[MACE-MPA-0 (machine-learned potential)] HfZrTiO6 in P3m1: lowest optical phonon at the zone centre (negative if imaginary) = -90.14 cm⁻¹
[PET-OMAD-S (machine-learned potential)] H3KNb in Pm-3m, (111) in-plane biaxial strain of +2%, no out-of-plane cell relaxation: lowest optical phonon at the zone centre (negative if imaginary) = 84.18 cm⁻¹
[rigid-ion Morse (force field)] GeO8SiSn2 in I-4: lowest optical phonon at the zone centre (negative if imaginary) = 44.89 cm⁻¹
[r²SCAN+D3(BJ)-ATM] delta-GaSe in P63mc, -1.2% biaxial strain in the (0001) plane: lowest optical phonon at the zone centre (negative if imaginary) = 11.67 cm⁻¹, mean electronic relative permittivity = 6.705, long-wavelength refractive index (mean over directions) = 2.590; vs experiment: unstrained GaSe (phase not stated): electronic permittivity 7 (single crystal, optical dielectric constant), refractive index 2.75 (single crystal, at 1547 nm)
[DFT-PBE] gamma-BrCu, +2% (111) biaxial strain: lowest optical phonon at the zone centre (negative if imaginary) = 110.3 cm⁻¹
[DFT-PBEsol] GaInSe3 in P6_3/mmc: lowest optical phonon at the zone centre (negative if imaginary) = -118.5 cm⁻¹
[SevenNet-0 (machine-learned potential)] La2GeSiO7 in Cm: lowest optical phonon at the zone centre (negative if imaginary) = 59.47 cm⁻¹
[DFT-PBE] Hg2Mg2Se3Te in P3m1: lowest optical phonon at the zone centre (negative if imaginary) = 19.32 cm⁻¹